Calculated properties

With GGA-PBEsol, we obtain for the band of the O-H stretch of weakly hydrogen-bonded OH bonded to Si (the higher in wavenumber of 2 such; 2 modes per cell) at the reacting site before the step O-H* + HfCp2Me2 → O-Hf(C5H5)2Me* + CH4 on (101) surface of α-cristobalite SiO₂ with 4.9 Q³ silanols/nm² (1.6 nm² cell) (remark: not checked against measurements) an infrared intensity per cell for polarization perpendicular to the surface of 2.9 km/mol.